First-principles data

When a P-on-Si substitution (PSi) in zircon-type HfSiO4 (charge -1, Cs symmetry) is calculated with PBEsol at r2SCAN's lattice, the mean distance from P to 3 O neighbours (for the defect's P) is 1.593 Å.
We ran PBEsol at r2SCAN's lattice on the P–S complex (PSi–SO) in alpha-quartz SiO2 (charge +1, C1 symmetry) and found that its mean distance from P to 3 O neighbours (for the defect's P) is 1.552 Å.
We ran RPBE at r2SCAN's lattice on P on Al's site in α-Al2O3 in R-3c (charge +2, C3 symmetry) and found that its mean distance from P to 3 O neighbours (for the defect's P) is 1.698 Å.